First-principles data

BiCrS3 [P2_1/m, No. 11] by r2SCAN+rVV10 shifted to the HSE06 gap => refractive index along the b axis at 589 nm 3.55, index of refraction at 589 nm approximately perpendicular to the bc-plane 3.61, n (λ = 589 nm, E at 5° to c) 3.70
RaNiAtO6 [C2, No. 5] by r2SCAN+U shifted to the HSE06 gap => n (λ = 589 nm, E at 6° to c) 2.14, refractive index along the b axis at 589 nm 2.45, index of refraction at 589 nm approximately perpendicular to the bc-plane 2.62